| compound | symmetry | method | result |
|---|---|---|---|
| K₃Bi₅(PO₄)₆ | C2/c, No. 15 | r2SCAN | convex hull distance ΔE_hull 0.0 meV per atom; atomization energy per atom 4.88 eV/atom; calculated density 5.44 g/cm3; spin-orbit-corrected formation energy per atom -2.106 eV/atom |
| Hf₃FeAl₃Si₂ | P6̄2m, No. 189 | r2SCAN | orbital-resolved DOS at EF for Hf 5d (eV⁻¹ per Hf atom) 0.94; orbital-resolved DOS at EF for Fe 3d (eV⁻¹ per Fe atom) 0.89; orbital-resolved DOS at EF for Al 3p (eV⁻¹ per Al atom) 0.17; orbital-resolved DOS at EF for Si 3p (eV⁻¹ per Si atom) 0.094 |
| Fe₃CoAl₄ | P4/mmm, No. 123 | r2SCAN | orbital-resolved DOS at EF for Fe 3d (eV⁻¹ per Fe atom) 0.40; orbital-resolved DOS at EF for Co 3d (eV⁻¹ per Co atom) 0.17; orbital-resolved DOS at EF for Al 3p (eV⁻¹ per Al atom) 0.073 |
| Li₂FeI₄ | P4̄2m, No. 111 | r²SCAN+U+rVV10 | formation energy per atom -0.94 eV/atom |